Computed values

wurtzite-structure Ga₀.₇₅Sc₀.₂₅N with 4.17% of its cation sites occupied by Y, no applied stress, one quasirandom Ga₃₄Sc₁₂Y₂N₄₈ supercell, single-domain homogeneous reversal by way of the h-BN-type structure / r2SCAN+rVV10 (remark: not checked against measurements) / barrier height for polarization switching 243.5 meV per formula unit / E_reversed − E_initial (dopants fixed in place) 4.2 meV per formula unit
gaseous AsHI⁻, singlet, anion of: hydridoiodoarsenic / ωB97X-D3(BJ) / harmonic vibrational frequency of mode 1 of 3 (ascending order) 218 cm⁻¹ / harmonic vibrational frequency of mode 2 of 3 (ascending order) 683 cm⁻¹ / harmonic vibrational frequency of mode 3 of 3 (ascending order) 2163 cm⁻¹
organosilicate glass (SiCOH) with CH3/Si = 1 (Si₂₂C₂₂O₃₃H₆₆ model), one Ar atom, transition state at a single cell's bottleneck: centre to nearest atom of the empty glass 1.78 Å, shortest guest–glass separation Ar···H 2.56 Å / r2SCAN+rVV10 (remark: the glass is a bond-switching model) / highest harmonic vibrational wavenumber of the guest in the rigid glass 160 cm⁻¹ / rigid-host harmonic frequency ω of guest mode 2 (in descending order of frequency) 110 cm⁻¹
hydroxylated β-Ga₂O₃(010) with 5.8 terminal and 5.8 bridging OH/nm², reaction O-H* + GaEt3 → O-GaEt2* + C2H6 (first ligand exchange), 1.37 nm² supercell / ωB97M-V//r2SCAN+rVV10 (remark: r2SCAN+rVV10 missed its lab check on barriers; a lower path may exist) / activation energy with respect to the adsorbed reactant 0.88 eV / transition state energy with respect to the isolated reactants -0.45 eV / reverse barrier from the adsorbed products 1.67 eV / overall energy barrier including desorption (largest rise from any state to a later one) 0.88 eV
ZrO₂ in the polar orthorhombic Pca2_1 phase, ε_biax = -3%, (101) film, monodomain, axes: 1 long, 3 along P (P = 0 in fluorite) / DFT-LDA (remark: not checked against measurements) / effective d33 of a film clamped by its substrate, along the film normal -6.61 pm/V
amorphous Al₂O₃ with 7.2 OH/nm², reaction O-H* + Ru(cymene)(chd) → O-Ru(cymene)(chd·H)* (Ru(cymene)(chd) = (1,3-cyclohexadiene)(p-cymene)ruthenium), surface cell area 1.11 nm² / r2SCAN+rVV10 (remark: this method missed its lab check on barriers; a lower path may exist; crowded by its periodic images; one patch of a glass that a learned potential made; the saddle may be that of another motion; the slab has a lower form) / TS energy relative to separated reactants -0.25 eV
reaction Mo(CH2CHCH2)Cp(CO)2* → MoCp(CO)2* + CH2CHCH2* on Mo(110) / harmonic transition-state theory on rev-vdW-DF2 (remark: this method missed its lab check on barriers; it probably has a faster way to split; only an estimate, as no saddle converged) / log10 kf(200 °C) in s⁻¹ 11.3 / log10 kf(300 °C) in s⁻¹ 11.6 / log10 kf(400 °C) in s⁻¹ 11.8 / log10 of the reverse rate coefficient in s⁻¹ per surface site at 300 °C, for unit coverages of the reacting species -0.8 / log10 of the reactive uptake coefficient per gas-surface collision at T = 300 °C 0.0
wurtzite ZnO, Mg-Li pair (Mg_Zn–Li_Zn), charge -1, atom: O with 1 Mg at 1.92 Å, 2 Zn at 1.92 Å and 1 Li at 1.98 Å, 1.9 Å from the defect / r2SCAN ΔSCF (remark: such values missed their lab check) / binding-energy shift of the O 1s photoemission peak from its position in the defect-free material -1.12 eV / initial-state term of ΔEB(O 1s) (defective minus perfect crystal) -1.44 eV / final-state contribution to the O 1s core-level shift relative to the perfect crystal 0.32 eV
clean NiAl(110), surface Al atom (bonded to 6 Ni and 3 Al, and to 2 O of the adsorbate; 0.1 Å above the adsorbate-free surface's top heavy atom) beside reacted H2O2 (split into 2 × OH (on Al and Ni)), 1.08 nm⁻² coverage / r2SCAN ΔSCF on r2SCAN+rVV10 geometries (remark: its lab check passed, but had no case like this; its calibration, in a metal, may not carry over; other products may be lower) / EB(Al 2p3/2) (EF = 0, calibrated to one experimental line) 73.64 eV
polar orthorhombic (Pca21) HfO2 with Sn on 3.12% of the cation sites, stress-free, one quasi-random Hf31SnO64 cell, uniform polarization reversal with oxygen crossing the cation planes, through Pbcm / DFT (r2SCAN) (remark: not checked against measurements) / barrier height for polarization switching 181.4 meV per formula unit / E_reversed − E_initial (dopants fixed in place) 0.1 meV per formula unit / c-axis spontaneous polarization, half the polarization change on switching 70.2 μC/cm²
gaseous ZrF4(PH3), name: tetrafluoro(phosphine)zirconium / r2SCAN-D4//ωB97X-D3(BJ) (remark: not checked against measurements) / vertical ionisation energy (VIE) 11.14 eV / adiabatic ionisation potential (AIP) for forming the cation as weakly bound fragments 9.52 eV / adiabatic electron affinity 0.51 eV / anion vertical electron detachment energy (VEDE) 1.39 eV
InGaZnO4 (P2/m), Sn on In's site next to a vacancy of Ga, with its cations ordered, in its lowest form at each charge / hybrid DFT (HSE06) (remark: not checked against measurements) / lowest principal elastic dipole moment at charge -2 and EF = Ev (positive sign: defect expands the lattice) -0.6 eV / elastic dipole P_mid (intermediate eigenvalue, positive for outward expansion of the crystal), charge -2, EF = VBM 5.0 eV / largest principal value of the elastic dipole tensor in charge state -2 with the Fermi level at the VBM (positive for lattice expansion) 10.1 eV
Ge–Si bond cleavage in Ge(SiH₃)(OH)₂-SiH₃ (a cluster model of SiGe) by HF₂⁻ in aqueous solution, 1 further explicit water, etchant at 1 mol/L, associative path / PBE0-D3(BJ)/SMD//B3LYP-D4 (remark: this method missed its lab check; no saddle was found, so a constrained structure stands in for it; with so few waters the separated reactants lie too high, so the etchant seems too reactive) / Gibbs free energy of TS2 (Ge–Si bond cleavage) relative to the separated reactants at 25 °C 131.9 kJ/mol
Al₂O₃/Al₀.₂₅Ga₀.₇₅N(0001) interface, O atom (bonded to 3 Al at 1.71 to 1.87 Å; 2.7 Å from the defect's centre; 5.2 Å into the amorphous Al2O3 from the interface at the Ga face (0001) of Al0.25Ga0.75N) at an O vacancy (charge +1; spin moment 1 μB; 3.2 Å into the amorphous Al2O3 from the interface at the N face (000-1) of Al0.25Ga0.75N) in a stack / PBEsol ΔSCF on HSE06 geometries (remark: atoms' shifts narrowly missed their lab check; one small model of the interface; the glass has partly ordered; the mean of any spin-split line) / defect-induced shift in the O 1s binding energy of the same atom 0.64 eV
clean GaN(0001̄)-(2×2) surface with Ga adatoms, neutral B atom on Ga's site, 1.05 nm² supercell / HSE06-D3(BJ)//r2SCAN+rVV10 (remark: r2SCAN+rVV10 missed its lab check) / segregation energy from the sixth atomic layer to an adatom's place (negative if favourable) -0.87 eV / E_seg(6→2), negative = favourable -0.92 eV / ΔE_seg (L6 → L4), <0 favourable -0.27 eV
Si-I, Mn on a lattice site, charge 0, spin 3/2, about C3v symmetry, nucleus: Si with 4 Si at 2.34 to 2.36 Å, 5.92 Å from the atom with the most spin, mean of 3 alike / DD-PBE0 on HSE06 geometries (remark: may be spin-contaminated) / integrated spin magnetization in the atom's Voronoi volume 0.010 electrons
4H-SiC (P63mc) with In on 2.08% of the Si sites (1.0×10²¹ cm⁻³), periodic array of neutral dopants, site beside 4 C (hexagonal), at the undoped r2SCAN lattice, site symmetry 3m, no spin-orbit coupling / TASK on r2SCAN geometries (remark: not checked against measurements; another form is close in energy, and other methods may prefer it) / penetration of the Fermi level into the valence band 0.119 eV / CBM position above EF 3.033 eV
Hf₀.₅Zr₀.₅O₂ in the polar orthorhombic Pca2_1 phase, (001) layer under equibiaxial strain of +1%, one Hf₁₆Zr₁₆O₆₄ special quasi-random cell, domain-wall-free polarization reversal through the tetragonal phase / r2SCAN+rVV10 / mean anion displacement relative to the cations 0.555 Å / effective anion charge averaged over the switching path -1.92 e
Cl substituting for Al at the coincidence interface of NiAl(110) with Ta-terminated WC-type TaN(0001), one solute atom per 1.51 nm², matched at 13:20 surface cells, rotated by 16.1°, TaN strained by 1.5% and -0.6% / DFT (r2SCAN) (remark: this method missed its lab check; an idealized interface, with no sites tried inside the TaN; the host has moments that may be an artifact; the conductor would break within itself first) / effect of solute on work of separation, per solute atom, Rice-Wang (positive = cohesion-enhancing, negative = embrittling), NiAl-side fracture surface carrying the solute -2.18 eV / change in interfacial work of separation ΔW_sep per area, solute on the NiAl side after fracture -0.23 J/m²
the gas-phase dissociative electron attachment e⁻ + ZrHCl3 → ZrCl3 + H⁻ / B2GP-PLYP-D3(BJ)//ωB97X-D3(BJ) (remark: not checked against measurements) / thermodynamic threshold energy at 0 K 2.35 eV
non-crystalline In–Ga–Zn oxide with [In]:[Ga]:[Zn] = 5:1:3, O atom (bonded to 2 In and 2 Zn; 3.94 Å from the defect) at interstitial H (charge +1; as a hydroxyl; nearest metals Zn at 2.2 Å, Ga at 2.4 Å, In at 2.5 Å, In at 2.8 Å and In at 2.9 Å) / LAK on r2SCAN geometries (remark: such values missed their lab check; a learned potential made the glass) / NQCC C_Q for ¹⁷O 2.87 MHz
gaseous AlHI, name: hydridoiodoaluminium / ωB97M-V//ωB97X-D3(BJ) / change in cation energy upon geometry optimization from the neutral structure -0.87 eV / E(anion//anion) − E(anion//neutral) -0.55 eV
V (#229), edge dislocation with Burgers vector along ⟨100⟩, b = ⟨100⟩, ξ ∥ ⟨011⟩, (011) glide plane, periodic array of dipoles with cores spaced 19 Å / DFT (PBEsol) (remark: not checked against measurements) / dislocation core energy with the core cutoff radius set to b 0.405 eV/Å / E/L (core + elastic) 1.133 eV/Å / pre-logarithmic factor of the dislocation elastic energy 0.265 eV/Å / volume change per unit length of dislocation 0.8 Å³/Å
TiSi₂ (#70), (100) facet, axes: 4.8 × 8.3 × 8.5 Å / optB88-vdW//rev-vdW-DF2 (remark: not checked against measurements) / work function φ 4.12 eV [experimental value: TiSi2 (Fddd): work function 3.95 eV]
oxidation of the Si-Si bond in the SiGe cluster model SiH₂(OH)-Si(GeH₃)₃ by aqueous H₂O₂, extra explicit H2O: 3, etchant: 1 mol/L, reaction type: multistep oxidation / ωB97M-V/SMD//B3LYP-D4 (remark: this method missed its lab check) / gas-phase electronic contribution to ΔG‡ at 25 °C -12.4 kJ/mol / continuum solvation component of the Gibbs free energy barrier at 25 °C 49.0 kJ/mol / zero-point energy contribution to the Gibbs free energy of activation at 25 °C 3.0 kJ/mol / thermal enthalpy contribution to the Gibbs free energy of activation at 25 °C -1.6 kJ/mol / entropic component of the activation free energy (−TΔS, 25 °C) 59.8 kJ/mol
fivefold-coordinated site on ScF₃(100), reaction Sc* + 3 F* + H(Me2amd)(g) → Sc vacancy + ScF2(Me2amd)(g) + HF(g) (Me2amd = N,N'-dimethylacetamidinate) at a top Sc atom (originally bonded to 5 F), 1.62 nm² supercell / HSE06-D3(BJ)//r2SCAN+rVV10 (remark: r2SCAN+rVV10 missed its lab check on which materials etch; the vacancy's form may be peculiar to r2SCAN+rVV10) / overall reaction energy, normalised to the number of atoms removed 5.66 eV
non-crystalline In–Ga–Zn oxide with [In]:[Ga]:[Zn] = 4:2:3, Zn atom (bonded to 5 O at 2.00 to 2.26 Å), undefected host, quenched structure no. 5 / r2SCAN with semicore states (remark: such values missed their lab check; a learned potential made the glass) / electric quadrupole interaction constant C_Q(⁶⁷Zn) 22.3 MHz
AlRu (#221), (401) facet, unreconstructed, vicinal to Al-ended (100), lowest-energy edge termination in PBEsol at midway chemical potentials, whose least coordinated atom is Al with 6 neighbours, with 0.5 more Al atoms per period than the crystal and its terraces would have / RPBE on rescaled PBEsol geometries (remark: not checked against measurements) / work function φ 3.59 eV
4H-SiC, Si-site Al, 4H structure, h site of the Si sublattice, defect charge -1, 1 × 10^20 defects per cm³, scattering by free carriers omitted, mean over directions / PBEsol (partly with r2SCAN force constants) + T-matrix and Boltzmann transport (remark: the same calculation in r2SCAN missed its lab check on dopants that give free carriers; the defect's scattering is probably a little low) / kL (T = 200 K) 778 W m-1 K-1 / kL (T = 400 K) 247 W m-1 K-1 / kL (T = 600 K) 146 W m-1 K-1
hydrogen-free a-SiOC containing 9 at.% carbon (Si₄₂C₁₀O₆₄ cell), one H2 molecule, lowest-energy site in one cell, centered 3.05 Å from the nearest atom of the pristine glass, shortest contact H–O 2.75 Å / rev-vdW-DF2 on r2SCAN+rVV10 geometries (remark: not checked against measurements; the glass is a bond-switching model) / binding energy of the dissolved species in the host (free gas as zero, negative if bound) -0.15 eV
gas-phase reaction Lu(NH2)3 → Lu(NH2)2 + NH2 / PBE0-D3(BJ) (remark: not checked against measurements) / bond dissociation enthalpy, ΔH_298 386.3 kJ/mol / entropy change of the reaction at 298 K and 1 bar 167 J/(mol K)
gaseous BrCl, name: bromine monochloride / ωB97M-V//ωB97X-D3(BJ) / Cl 3p character of the excess-electron orbital in the relaxed anion 65 % / Br 4p character of the excess-electron orbital in the relaxed anion 32 % / r_rms of the extra electron's orbital in the relaxed anion 1.9 Å